First-principles data

According to PBEsol's bands and phonons, by Fröhlich's formula, strontium hydride bromide (SrHBr) in P4/nmm, No. 129 has a Fröhlich coupling α of the more strongly coupled carrier of 2.9.